the nitrogen-on-oxygen substitutional defect in amorphous indium-gallium-zinc oxide (In:Ga:Zn molar ratio of 10:1:1) (charge +1, as N bonded to an O, with O bonded to In at 2.14 Å, In at 2.22 Å, and N bonded to In at 2.14 Å, In at 2.16 Å, In at 2.23 Å) was studied in r²SCAN (remark: a learned potential made the glass), where its O-N bond length equals 1.467 Å, its highest harmonic wavenumber of the defect's atoms, with the host held equals 872 cm-1, its Bader charge of that O equals -0.89 e and its Bader charge of that N equals -0.83 e. Within r²SCAN, substitutional N on the O site in amorphous In-Ga-O (In:Ga = 1:1) (charge +1, as N bonded to an O, with O bonded to In at 2.12 Å, In at 2.24 Å, and N bonded to Ga at 1.95 Å, Ga at 1.95 Å, In at 2.25 Å) (remark: a learned potential made the glass) is found to have a O-N bond length of 1.488 Å, a highest harmonic wavenumber of the defect's atoms, with the host held of 859 cm-1, a Bader charge of that O of -0.88 e and a Bader charge of that N of -0.91 e. the nitrogen-on-oxygen substitutional defect in Ga₂O₃ (amorphous) (charge +1, as N bonded to an O, with O bonded to Ga at 1.91 Å, Ga at 1.96 Å, and N bonded to Ga at 1.83 Å, Ga at 1.86 Å) was studied in r²SCAN (remark: a learned potential made the glass), where its O-N bond length equals 1.480 Å, its highest harmonic wavenumber of the defect's atoms, with the host held equals 896 cm-1, its Bader charge of that O equals -0.92 e and its Bader charge of that N equals -0.89 e. Within r²SCAN, substitutional N on the O site in amorphous Ga-Zn-O (Ga:Zn = 1:1) (charge +1, as N bonded to an O, with O bonded to Ga at 1.90 Å, and N bonded to Ga at 1.91 Å, Ga at 1.92 Å, Zn at 1.98 Å) (remark: a learned potential made the glass) is found to have a O-N bond length of 1.517 Å, a highest harmonic wavenumber of the defect's atoms, with the host held of 778 cm-1, a Bader charge of that O of -0.85 e and a Bader charge of that N of -0.92 e. Within r²SCAN, N on O's site in amorphous InGaZnO4 (charge +1, as N bonded to an O, with O bonded to Zn at 2.10 Å, In at 2.12 Å, and N bonded to Ga at 1.92 Å, Zn at 1.99 Å, In at 2.17 Å) (remark: a learned potential made the glass) is found to have a O-N bond length of 1.494 Å, a highest harmonic wavenumber of the defect's atoms, with the host held of 848 cm-1, a Bader charge of that O of -0.89 e and a Bader charge of that N of -0.89 e. Within r²SCAN, N on O's site in amorphous In-Ga-Zn oxide (In:Ga:Zn = 2:3:1) (charge +1, as N bonded to an O, with O bonded to Ga at 1.83 Å, In at 2.32 Å, and N bonded to Ga at 1.94 Å, In at 2.22 Å, In at 2.22 Å) (remark: a learned potential made the glass) is found to have a O-N bond length of 1.538 Å, a highest harmonic wavenumber of the defect's atoms, with the host held of 810 cm-1, a Bader charge of that O of -0.92 e and a Bader charge of that N of -0.93 e. Within r²SCAN, substitutional N on the O site in amorphous Ga-Zn-O (Ga:Zn = 1:5) (charge +1, as N bonded to an O, with O bonded to Ga at 1.86 Å, Zn at 2.03 Å, and N bonded to Zn at 1.94 Å, Zn at 1.94 Å, Zn at 1.99 Å) (remark: a learned potential made the glass) is found to have a O-N bond length of 1.551 Å, a highest harmonic wavenumber of the defect's atoms, with the host held of 730 cm-1, a Bader charge of that O of -0.92 e and a Bader charge of that N of -0.86 e. N on O's site in amorphous In-Ga-Zn oxide (In:Ga:Zn = 1:4:1) (charge +1, as N bonded to an O, with O bonded to Zn at 1.99 Å, Ga at 2.00 Å, and N bonded to Ga at 1.92 Å, Zn at 2.08 Å, In at 2.28 Å) was studied in r²SCAN (remark: a learned potential made the glass), where its O-N bond length equals 1.556 Å, its highest harmonic wavenumber of the defect's atoms, with the host held equals 729 cm-1, its Bader charge of that O equals -0.92 e and its Bader charge of that N equals -0.91 e. Within r²SCAN, N on O's site in amorphous In-Ga-Zn oxide (In:Ga:Zn = 1:3:2) (charge +1, as N bonded to an O, with O bonded to Ga at 1.88 Å, Zn at 2.15 Å, and N bonded to Ga at 1.92 Å, Ga at 1.96 Å, Zn at 2.10 Å) (remark: a learned potential made the glass) is found to have a O-N bond length of 1.535 Å, a highest harmonic wavenumber of the defect's atoms, with the host held of 770 cm-1, a Bader charge of that O of -0.88 e and a Bader charge of that N of -0.93 e. N on O's site in amorphous In-Zn oxide (In:Zn = 1:5) (charge +1, as N bonded to an O, with O bonded to In at 2.08 Å, In at 2.24 Å, and N bonded to Zn at 1.94 Å, Zn at 1.97 Å, Zn at 2.02 Å) was studied in r²SCAN (remark: a learned potential made the glass; in a larger cell the conduction band may take its electrons), where its O-N bond length equals 1.537 Å, its highest harmonic wavenumber of the defect's atoms, with the host held equals 729 cm-1, its Bader charge of that O equals -0.92 e and its Bader charge of that N equals -0.85 e. Within r²SCAN, the nitrogen-on-oxygen substitutional defect in amorphous indium-gallium-zinc oxide (In:Ga:Zn molar ratio of 4:2:3) (charge +1, as N bonded to an O, with O bonded to Zn at 1.98 Å, In at 2.12 Å, Zn at 2.30 Å, and N bonded to Ga at 1.98 Å, Zn at 2.05 Å, In at 2.24 Å) (remark: a learned potential made the glass) is found to have a O-N bond length of 1.561 Å, a highest harmonic wavenumber of the defect's atoms, with the host held of 699 cm-1, a Bader charge of that O of -0.92 e and a Bader charge of that N of -0.89 e. Within r²SCAN, N on O's site in amorphous Ga-Zn oxide (Ga:Zn = 1:2) (charge +1, as N bonded to an O, with O bonded to Ga at 1.94 Å, Zn at 2.03 Å, Zn at 2.47 Å, and N bonded to Ga at 1.86 Å, Zn at 1.88 Å, Zn at 2.05 Å) (remark: a learned potential made the glass) is found to have a O-N bond length of 1.503 Å, a highest harmonic wavenumber of the defect's atoms, with the host held of 836 cm-1, a Bader charge of that O of -0.90 e and a Bader charge of that N of -0.89 e.